PBE run on AgCuO (Cmme), +1.2% uniaxial strain along [001] finished: strain energy = -0.119 meV atom⁻¹
CHGNet 0.3.0 (machine-learned potential) run on IGZO (InGaZnO4) (R3m, #160), +2% biaxial strain in the (0001) plane finished: strain energy = 5.892 meV atom⁻¹, average in-plane stress (σxx + σyy)/2 (tensile > 0) = 3.617 GPa
HSEsol run on tetragonal perovskite barium titanate, +0.8% biaxial strain in the (100) plane (remark: doubtful: it includes the strain energy of another functional's geometry) finished: strain energy = 1.406 meV atom⁻¹
PET-OMAD-S (machine-learned potential) run on Al3PtPd3Ge (R3, #146), +1.6% biaxial strain in the (0001) plane finished: strain energy = 5.410 meV atom⁻¹, average in-plane stress (σxx + σyy)/2 (tensile > 0) = 3.684 GPa